ordered ZnSe0.25S0.75 [P-43m, no. 215], substitutional C impurity at the S site (CS), alloy with ordered site occupancies by HSE06 hybrid DFT → highest stable charge 3 e, lowest stable charge -2 e
PZO [Pbam, no. 55], substitutional F impurity at the O site (FO), at the 4g position coordinated by 2 Zr and 1 Pb atoms, mean bond length 2.21 Å by r2SCAN with HSE06 band edges (remark: the carriers may be the host's own; a further charge may be stable; this method missed its lab check) → highest stable charge 1 e, lowest stable charge -1 e